Simulation summary

At the r²SCAN+rVV10 + transition-state theory with a kT/h prefactor level, threefold-coordinated C with one dangling bond and three C neighbours, near the SiO2/diamond(111) interface (0.7 Å into the diamond from interface 1, total charge 0, reaction: C• + H2O → C-OH + H) (remark: one path at one site in one model; an end point may not be fully relaxed; not checked against measurements) shows a log10 kf (kf in s⁻¹, ZPE-corrected) at 125 °C of -24.0, a log10 kf (kf in s⁻¹, ZPE-corrected) at 400 °C of -8.7, a log10(k_reverse [s⁻¹]) at 125 °C, incl. ZPE of 4.7 and a log10(k_reverse [s⁻¹]) at 400 °C, incl. ZPE of 8.3.
According to PBEsol ΔSCF on HSE06 geometries, an N atom (bonded to 1 Al at 1.91 Å and 3 Ga at 1.94 to 1.96 Å; 3.2 Å from the defect's centre; 4.1 Å into the Al0.25Ga0.75N from the interface at the N face (000-1) of GaN) at an N vacancy (charge +1; 4.1 Å into the Al0.25Ga0.75N from the interface at the N face (000-1) of GaN) in a stack of epitaxial Al0.25Ga0.75N constrained to the in-plane lattice of its GaN(0001) substrate (remark: atoms' shifts narrowly missed their lab check; one small model of the interface; the alloy is an ordered stand-in; includes this model's interface dipole) has a N 1s CLS vs. the mean BE in the defect-free GaN interior of 0.28 eV, an initial-state contribution to the N 1s core-level shift relative to the mean line position inside defect-free GaN of 0.25 eV and a final-state contribution to the N 1s binding-energy shift relative to the mean line inside defect-free GaN of 0.03 eV.